DFT results

| Compound | Space group | Case | Theory | Density of states within about 0.4 eV of the Fermi level [states/eV per atom] |
|---|---|---|---|---|
| Ag1 Cu7 | Cmmm | neutral Cu vacancy defect (Vac_{Cu}) (site 3 of 3), cell size N_atoms = 32 | PBEsol | 0.301 |
| Co2 Ir1 Mo2 Si4 | Cm | - | LDA | 0.600 |